Calculated properties

Crystal & Symmetry & Case & Theory & Remark & Result \\
\hline
a-InGaZnO4 (cooling rate 3 K/ps) & - & random atom, non-defective & HSE06 ΔSCF on r2SCAN geometries & not checked against measurements; a learned potential made the glass & Zn 2p core-level binding energy shift relative to the Zn average in the defect-free film (maximum over 16 sites) 0.39 eV; 1-sigma scatter of the zinc 2p core-electron binding energy shift (ΔCEBE) across 16 sites 0.31 eV; mean Zn 2p binding energy of the 12 sites bound to 4 O minus that of all Zn atoms in the defect-free film 0.08 eV \\
amorphous Al2O3 on amorphous In3GaZn2O8 & - & Zn atom (bonded to 4 O at 1.87 to 2.01 Å; 2.2 Å from the defect's centre; 2.6 Å into the amorphous In3GaZn2O8 from the interface) at an O vacancy (charge +2; 1.1 Å into the amorphous In3GaZn2O8 from the interface) in a stack & HSE06 ΔSCF & atoms' shifts narrowly missed their lab check; one small model of the interface; includes a wider rearrangement of the stack & Zn 2p BE shift vs. the same atom without the defect 0.55 eV \\
zinc-blende GaP & F-43m & Si on Ga's site next to Zn on Ga's site, charge 0, atom: Zn with 4 P at 2.34 to 2.39 Å, part of the defect & HSE06 ΔSCF on r2SCAN geometries & such values missed their lab check, which had only other elements; one k-point can split like atoms by about 0.3 eV & ΔEB(Zn 2p) relative to Zn_Ga (q = -1) 0.36 eV \\
amorphous In-Ga-Zn oxide (In:Ga:Zn = 3:2:1) & - & metal atom (of those within 4 Å) whose 1s level changes most at an O vacancy (charge +2) & HSE06 ΔSCF on r2SCAN geometries & not checked against measurements; a learned potential made the glass; without the cell's charged background, about 0.2 eV higher per unit of positive charge; most sites include a lasting rearrangement of the glass & Zn 2p ⟨ΔEb⟩ over 9 Zn sites (zero at the mean Zn binding energy of the film without defects) 0.57 eV; ΔEB(Zn 2p) relative to the Zn average in the defect-free film (minimum of 9 Zn sites) -0.01 eV; Zn 2p core-level binding energy shift relative to the Zn average in the defect-free film (maximum over 9 sites where the atom is Zn) 1.40 eV; mean Zn 2p binding energy of the 4 sites bound to 3 O minus that of all Zn atoms in the defect-free film 0.82 eV; mean Zn 2p binding energy of the 4 sites bound to 4 O minus that of all Zn atoms in the defect-free film 0.44 eV \\
amorphous indium gallium zinc oxide with an atomic ratio of In:Ga:Zn = 5:1:6 & - & Zn atom (neighbours O at 1.93, 1.94, 1.96 and 1.98 Å; nearest metal Zn at 2.81 Å), pristine, quenched model 7 & LAK ΔSCF on r2SCAN geometries & not checked against measurements; a learned potential made the glass & ΔEB(Zn 2p) with respect to the pristine-film Zn average -0.11 eV \\
gallium zinc oxide (amorphous, 1 Ga per 5 Zn) & - & Zn atom (neighbours O at 1.93, 1.94, 2.09 and 2.19 Å; nearest metal Zn at 2.80 Å; 3.3 Å from the defect) at an O vacancy (charge +2; the missing O was bonded to 4 Zn; nearest metals Zn at 2.0 Å, Zn at 2.2 Å, Zn at 2.6 Å, Zn at 2.9 Å and Zn at 3.3 Å) & r2SCAN ΔSCF & not checked against measurements; a learned potential made the glass; without the cell's charged background, about 0.2 eV higher per unit of positive charge & ΔEB(Zn 2p) with respect to the pristine-film Zn average 0.63 eV \\
indium zinc oxide (amorphous, 1 In per 2 Zn) & - & Zn atom (with a share of the trapped electrons; neighbours O at 1.87, 2.04 and 2.07 Å; nearest metal Zn at 2.41 Å; 1.91 Å from the defect) at an O vacancy with one H 2.9 Å away (charge -1; as H on metal; the missing O was bonded to 1 In and 3 Zn; the metals nearest to the vacant site are Zn at 1.5 Å, Zn at 1.6 Å, Zn at 1.9 Å, In at 2.7 Å and In at 2.9 Å) & LAK ΔSCF on r2SCAN geometries & not checked against measurements; a learned potential made the glass; metals trap two of the electrons, and in HSE06 such forms are almost never as stable as charge +1; without the cell's charged background, about 0.2 eV higher per unit of positive charge & ΔEB(Zn 2p) with respect to the pristine-film Zn average 0.13 eV \\
indium zinc oxide (amorphous, 1 In per 3 Zn) & - & Zn atom (neighbours O at 1.93, 1.98, 2.02 and 2.04 Å; nearest metal Zn at 2.91 Å; 2.23 Å from the defect) at interstitial H (charge +1; as a hydroxyl; nearest metals Zn at 2.2 Å, Zn at 2.5 Å, In at 2.7 Å, In at 2.8 Å and Zn at 2.8 Å) & LAK ΔSCF on r2SCAN geometries & not checked against measurements; a learned potential made the glass; without the cell's charged background, about 0.2 eV higher per unit of positive charge & ΔEB(Zn 2p) with respect to the pristine-film Zn average 0.31 eV \\
amorphous indium gallium zinc oxide with an atomic ratio of In:Ga:Zn = 1:1:2 & - & Zn atom (with a share of the trapped electrons; neighbours O at 1.93, 1.95 and 1.98 Å; nearest metal Ga at 2.47 Å; 1.49 Å from the defect) at an O vacancy (charge 0; the missing O was bonded to 2 Ga and 1 Zn; nearest metals Zn at 1.5 Å, Ga at 1.8 Å, Ga at 2.1 Å, Zn at 3.1 Å and Zn at 3.3 Å) & LAK ΔSCF on r2SCAN geometries & not checked against measurements; a learned potential made the glass; includes a lasting rearrangement of the glass & ΔEB(Zn 2p) with respect to the pristine-film Zn average -0.67 eV \\
amorphous indium gallium zinc oxide with an atomic ratio of In:Ga:Zn = 2:1:3 & - & Zn atom (neighbours O at 1.96, 2.04, 2.04 and 2.05 Å; nearest metal In at 3.07 Å; 2.5 Å from the defect) at interstitial H (charge +1; as a hydroxyl; nearest metals Zn at 2.5 Å, Zn at 2.5 Å, Zn at 2.6 Å, In at 2.7 Å and In at 3.2 Å) & r2SCAN ΔSCF & not checked against measurements; a learned potential made the glass; includes a lasting rearrangement of the glass; without the cell's charged background, about 0.2 eV higher per unit of positive charge & ΔEB(Zn 2p) with respect to the pristine-film Zn average 0.57 eV \\
gallium zinc oxide (amorphous, 2 Ga per 1 Zn) & - & Zn atom (with a share of the trapped electrons; neighbours O at 1.98, 2.05 and 2.15 Å; nearest metal Zn at 2.45 Å; 4.13 Å from the defect) at interstitial H (charge -1; as a hydroxyl; nearest metals Zn at 2.3 Å, Ga at 2.4 Å, Ga at 2.5 Å, Zn at 2.6 Å and Ga at 3.3 Å) & r2SCAN ΔSCF & not checked against measurements; a learned potential made the glass; it may ionize in a larger cell; metals trap two of the electrons; without the cell's charged background, about 0.2 eV higher per unit of positive charge & ΔEB(Zn 2p) with respect to the pristine-film Zn average -0.42 eV \\
gallium zinc oxide (amorphous, 1 Ga per 2 Zn) & - & Zn atom (neighbours O at 1.83, 1.85 and 1.94 Å; nearest metal Zn at 2.86 Å; 2.7 Å from the defect) at an O vacancy (charge +2; the missing O was bonded to 1 Ga and 3 Zn; nearest metals Zn at 2.3 Å, Zn at 2.4 Å, Zn at 2.7 Å, Ga at 3.0 Å and Ga at 3.5 Å) & r2SCAN ΔSCF & not checked against measurements; a learned potential made the glass; without the cell's charged background, about 0.2 eV higher per unit of positive charge & ΔEB(Zn 2p) with respect to the pristine-film Zn average 0.81 eV \\
amorphous InGa3Zn2O8 capped with amorphous Al2O3 & - & Zn atom (bonded to 5 O at 2.00 to 2.27 Å; bonded to the added O; 5.8 Å into the amorphous InGa3Zn2O8 from the interface) at interstitial O (charge 0; 6.4 Å into the amorphous InGa3Zn2O8 from the interface) in a stack & PBEsol ΔSCF on HSE06 geometries & atoms' shifts narrowly missed their lab check; one small model of the interface; includes a wider rearrangement of the stack; atoms move off their sites & Zn 2p BE shift vs. the same atom without the defect -0.10 eV; Zn 2p core-level shift in the initial-state approximation, with respect to the same atom in the absence of the defect -0.07 eV; Zn 2p ΔBE, final-state part (with defect minus without, same atom) -0.03 eV \\
zinc-blende ZnS & F-43m & Cl on S's site next to a vacancy of S, charge +1, atom: Zn with 2 S at 2.47 Å, 1 Cl at 2.85 Å and 2 Zn at 2.85 Å, 1.5 Å from the defect & r2SCAN ΔSCF & such values missed their lab check, which had only other elements & Zn 2p core-level binding energy shift from the defect-free crystal 0.67 eV; initial-state contribution to the Zn 2p core-level shift relative to the perfect crystal 0.73 eV; screening contribution to the Zn 2p binding-energy shift with respect to the pristine crystal -0.06 eV \\
amorphous indium gallium zinc oxide with an atomic ratio of In:Ga:Zn = 2:3:1 & - & Zn atom (neighbours O at 1.93, 1.95 and 2.18 Å; H at 1.60 Å; nearest metal Zn at 2.82 Å; 1.6 Å from the defect) at interstitial H (charge -1; as H on metal; nearest metals Zn at 1.6 Å, Zn at 1.8 Å, In at 2.6 Å, Ga at 3.1 Å and Ga at 3.4 Å) & HSE06 ΔSCF on r2SCAN geometries & not checked against measurements; a learned potential made the glass; usually not the lowest form at this charge; includes a lasting rearrangement of the glass; without the cell's charged background, about 0.2 eV higher per unit of positive charge & ΔEB(Zn 2p) with respect to the pristine-film Zn average 0.70 eV \\
indium zinc oxide (amorphous, 1 In per 5 Zn) & - & Zn atom (with a share of the trapped electrons; neighbours O at 1.85 and 2.10 Å; nearest metal Zn at 2.42 Å; 3.02 Å from the defect) at interstitial H (charge -1; as a hydroxyl; nearest metals Zn at 2.4 Å, Zn at 2.4 Å, In at 2.6 Å, Zn at 2.7 Å and In at 2.9 Å) & LAK ΔSCF on r2SCAN geometries & not checked against measurements; a learned potential made the glass; it may ionize in a larger cell; metals trap two of the electrons, and in HSE06 such forms are almost never as stable as charge +1; without the cell's charged background, about 0.2 eV higher per unit of positive charge & ΔEB(Zn 2p) with respect to the pristine-film Zn average 0.09 eV \\
amorphous indium gallium zinc oxide with an atomic ratio of In:Ga:Zn = 4:1:1 & - & Zn atom (neighbours O at 1.93, 1.95 and 2.07 Å; H at 1.68 Å; nearest metal Ga at 3.03 Å; 1.68 Å from the defect) at an O vacancy holding one H (charge -1; as H on metal; the missing O was bonded to 2 In, 1 Ga and 1 Zn; nearest metals In at 1.7 Å, Ga at 1.8 Å, Zn at 2.3 Å, In at 2.5 Å and Zn at 3.8 Å) & HSE06 ΔSCF on r2SCAN geometries & not checked against measurements; a learned potential made the glass; metals trap two of the electrons, and in HSE06 such forms are almost never as stable as charge +1; without the cell's charged background, about 0.2 eV higher per unit of positive charge & ΔEB(Zn 2p) with respect to the pristine-film Zn average -0.35 eV \\
gallium zinc oxide (amorphous, 5 Ga per 1 Zn) & - & Zn atom (neighbours O at 1.98, 2.02, 2.16 and 2.18 Å; H at 1.68 Å; nearest metal Ga at 2.75 Å; 1.68 Å from the defect) at interstitial H (charge -1; as H on metal; nearest metals Zn at 1.7 Å, Ga at 1.7 Å, Zn at 2.8 Å, Ga at 3.1 Å and Ga at 3.1 Å) & HSE06 ΔSCF on r2SCAN geometries & not checked against measurements; a learned potential made the glass; usually not the lowest form at this charge; without the cell's charged background, about 0.2 eV higher per unit of positive charge & ΔEB(Zn 2p) with respect to the pristine-film Zn average -0.15 eV \\
amorphous indium gallium zinc oxide with an atomic ratio of In:Ga:Zn = 1:3:6 & - & Zn atom (with a share of the trapped electrons; neighbours O at 1.97, 2.09 and 2.21 Å; nearest metal Ga at 2.55 Å; 1.3 Å from the defect) at an O vacancy with one H 2.5 Å away (charge -1; as H on metal; the missing O was bonded to 1 Ga and 2 Zn; the metals nearest to the vacant site are Zn at 1.3 Å, Ga at 1.7 Å, Ga at 2.8 Å, Zn at 2.9 Å and Zn at 3.4 Å) & r2SCAN ΔSCF & not checked against measurements; a learned potential made the glass; metals trap two of the electrons, and in HSE06 such forms are almost never as stable as charge +1; without the cell's charged background, about 0.2 eV higher per unit of positive charge & ΔEB(Zn 2p) with respect to the pristine-film Zn average 0.04 eV \\
amorphous In-Zn oxide (In:Zn = 2:1) & - & metal atom (of those within 4 Å) whose 1s level changes most at an O vacancy (charge +2) & r2SCAN ΔSCF & not checked against measurements; a learned potential made the glass; without the cell's charged background, about 0.2 eV higher per unit of positive charge; some sites include a lasting rearrangement of the glass & Zn 2p ⟨ΔEb⟩ over 11 Zn sites (zero at the mean Zn binding energy of the film without defects) 0.31 eV; ΔEB(Zn 2p) relative to the Zn average in the defect-free film (minimum of 11 Zn sites) -0.20 eV; Zn 2p core-level binding energy shift relative to the Zn average in the defect-free film (maximum over 11 sites where the atom is Zn) 0.72 eV; mean Zn 2p binding energy of the 5 sites bound to 3 O minus that of all Zn atoms in the defect-free film 0.59 eV; mean Zn 2p binding energy of the 5 sites bound to 4 O minus that of all Zn atoms in the defect-free film 0.12 eV \\
amorphous indium gallium zinc oxide with an atomic ratio of In:Ga:Zn = 1:1:4 & - & Zn atom (with a share of the trapped electrons; neighbours O at 2.04, 2.05 and 2.11 Å; nearest metal Zn at 2.58 Å; 1.67 Å from the defect) at an O vacancy (charge 0; the missing O was bonded to 3 Zn; nearest metals Zn at 1.6 Å, Zn at 1.7 Å, Zn at 2.1 Å, Zn at 3.0 Å and Zn at 3.0 Å) & LAK ΔSCF on r2SCAN geometries & not checked against measurements; a learned potential made the glass & ΔEB(Zn 2p) with respect to the pristine-film Zn average -0.23 eV \\
indium zinc oxide (amorphous, 5 In per 1 Zn) & - & metal atom (of those within 4 Å) whose 1s level changes most at an O vacancy (charge +2) & HSE06 ΔSCF on r2SCAN geometries & not checked against measurements; a learned potential made the glass; without the cell's charged background, about 0.2 eV higher per unit of positive charge; some sites include a lasting rearrangement of the glass & Zn 2p ⟨ΔEb⟩ over 6 Zn sites (zero at the mean Zn binding energy of the film without defects) 0.68 eV; ΔEB(Zn 2p) relative to the Zn average in the defect-free film (minimum of 6 Zn sites) 0.45 eV; Zn 2p core-level binding energy shift relative to the Zn average in the defect-free film (maximum over 6 sites where the atom is Zn) 0.93 eV \\
wurtzite AlN & P63mc & Y on Al's site next to Zn on Al's site, charge -1, atom: Zn with 4 N at 2.01 to 2.02 Å, part of the defect & r2SCAN ΔSCF & such values missed their lab check, which had only other elements & ΔEB(Zn 2p) relative to Zn_Al (q = -1) 0.08 eV; initial-state Zn 2p binding-energy shift with respect to the Zn_Al defect with charge -1 0.18 eV; final-state contribution to the Zn 2p core-level shift relative to Zn on the Al site in charge state -1 -0.10 eV \\
amorphous In-Zn oxide (In:Zn = 1:1) & - & Zn atom (with a share of the trapped electrons; neighbours O at 1.95, 1.98 and 2.06 Å; nearest metal In at 2.75 Å; 2.77 Å from the defect) at interstitial H (charge -1; as a hydroxyl; nearest metals Zn at 2.4 Å, Zn at 2.5 Å, Zn at 2.8 Å, Zn at 2.8 Å and Zn at 2.8 Å) & r2SCAN ΔSCF & not checked against measurements; a learned potential made the glass; it may ionize in a larger cell; metals trap two of the electrons, and in HSE06 such forms are almost never as stable as charge +1; without the cell's charged background, about 0.2 eV higher per unit of positive charge & ΔEB(Zn 2p) with respect to the pristine-film Zn average -0.12 eV \\
amorphous indium gallium zinc oxide with an atomic ratio of In:Ga:Zn = 1:2:1 & - & Zn atom (neighbours O at 1.85, 1.86 and 1.92 Å; nearest metal Ga at 3.00 Å; 3.15 Å from the defect) at interstitial H (charge +1; as a hydroxyl; nearest metals Ga at 2.5 Å, In at 2.7 Å, In at 3.0 Å, Zn at 3.0 Å and Ga at 3.1 Å) & r2SCAN ΔSCF & not checked against measurements; a learned potential made the glass; without the cell's charged background, about 0.2 eV higher per unit of positive charge & ΔEB(Zn 2p) with respect to the pristine-film Zn average 0.48 eV \\
amorphous HfO2 on amorphous InGaZn4O7 & - & Zn atom (bonded to 4 O at 1.86 to 2.18 Å; 2.7 Å from the defect's centre; 2.6 Å into the amorphous InGaZn4O7 from the interface) at an O vacancy (charge +2; 2.7 Å into the amorphous InGaZn4O7 from the interface) in a stack & HSE06 ΔSCF & atoms' shifts narrowly missed their lab check; one small model of the interface; includes a wider rearrangement of the stack & Zn 2p BE shift vs. the same atom without the defect 0.63 eV \\
gallium zinc oxide (amorphous, 1 Ga per 1 Zn) & - & Zn atom (with a share of the trapped electrons; neighbours O at 1.85 and 2.36 Å; nearest metal Ga at 2.39 Å; 1.89 Å from the defect) at an O vacancy (charge 0; the missing O was bonded to 2 Ga and 1 Zn; nearest metals Ga at 1.7 Å, Zn at 1.9 Å, Ga at 2.9 Å, Ga at 3.0 Å and Ga at 3.6 Å) & LAK ΔSCF on r2SCAN geometries & not checked against measurements; a learned potential made the glass; includes a lasting rearrangement of the glass & ΔEB(Zn 2p) with respect to the pristine-film Zn average 0.75 eV \\
amorphous indium gallium zinc oxide with an atomic ratio of In:Ga:Zn = 1:3:2 & - & Zn atom (neighbours O at 1.95, 1.97, 1.98 and 2.13 Å; nearest metal Ga at 2.95 Å; 2.15 Å from the defect) at interstitial H (charge +1; as a hydroxyl; nearest metals Zn at 2.2 Å, Zn at 2.4 Å, In at 2.6 Å, Zn at 2.6 Å and Ga at 2.9 Å) & HSE06 ΔSCF on r2SCAN geometries & not checked against measurements; a learned potential made the glass; without the cell's charged background, about 0.2 eV higher per unit of positive charge & ΔEB(Zn 2p) with respect to the pristine-film Zn average 0.34 eV \\
amorphous InGaZnO4 capped with amorphous Al2O3 & - & Zn atom (bonded to 3 O at 1.99 to 2.10 Å and 1 Ga at 2.46 Å; 1.8 Å from the defect's centre; 3.9 Å into the amorphous InGaZnO4 from the interface) at an O vacancy (charge 0; 3.9 Å into the amorphous InGaZnO4 from the interface) in a stack & r2SCAN ΔSCF on HSE06 geometries & atoms' shifts narrowly missed their lab check; one small model of the interface; includes a wider rearrangement of the stack & Zn 2p binding energy shift relative to the average inside the defect-free amorphous InGaZnO4 -0.25 eV \\
beta-Ga2O3 & C2/m, monoclinic & Zn_{Ga}-Al_{Ga} pair, charge -1, on the Ga site with 6 O at 1.94 to 2.07 Å, atom: Zn with 6 O at 1.99 to 2.23 Å, part of the defect & r2SCAN ΔSCF & such values missed their lab check, which had only other elements & ΔEB(Zn 2p) relative to Zn_Ga (q = -1) 0.05 eV; initial-state Zn 2p binding-energy shift with respect to the Zn_Ga defect with charge -1 0.04 eV; final-state contribution to the Zn 2p core-level shift relative to Zn on the Ga site in charge state -1 0.01 eV \\
amorphous In-Ga-Zn oxide (In:Ga:Zn = 3:1:1) & - & Zn atom (neighbours O at 1.96, 1.99, 2.04 and 2.43 Å; H at 1.60 Å; nearest metal Ga at 2.91 Å; 1.6 Å from the defect) at an O vacancy holding one H (charge -1; as H on metal; the missing O was bonded to 2 In and 2 Zn; nearest metals Zn at 1.7 Å, Zn at 1.9 Å, In at 2.4 Å, Zn at 2.5 Å and Ga at 3.2 Å) & r2SCAN ΔSCF & not checked against measurements; a learned potential made the glass; it may ionize in a larger cell; metals trap two of the electrons, and in HSE06 such forms are almost never as stable as charge +1; includes a lasting rearrangement of the glass; without the cell's charged background, about 0.2 eV higher per unit of positive charge & ΔEB(Zn 2p) with respect to the pristine-film Zn average -0.01 eV \\
amorphous In3GaZn2O8 capped with amorphous HfO2 & - & Zn atom (bonded to 4 O at 1.90 to 2.12 Å; 2.1 Å from the defect's centre; 5.5 Å into the amorphous In3GaZn2O8 from the interface) at an O vacancy (charge +2; 4.0 Å into the amorphous In3GaZn2O8 from the interface) in a stack & r2SCAN ΔSCF on HSE06 geometries & atoms' shifts narrowly missed their lab check; one small model of the interface; atoms move off their sites; the defect has rebonded away from its first site & Zn 2p binding energy shift relative to the average inside the defect-free amorphous In3GaZn2O8 0.58 eV \\